Simulation summary

Crystal	Space group	Theory	Remark	Magnetization M [μB/atom]
cubic perovskite NdAlO3	Pm-3m	PBE	-	0.60
cubic V4FeS8	No. 216	WC	-	0.77
orthorhombic IrMn	No. 65	r2SCAN	not the ground state	2.10
VNi5Co4	P4/mmm	revPBE	-	0.83
MnSbTe3	C2/m	HSE06	-	0.00
CdI2-type cobaltous bromide	-	LDA	-	1.00
cubic MnZn	No. 221	RPBE	not the ground state	1.55
AgFeVF6	P42nm	PBE+U	-	0.67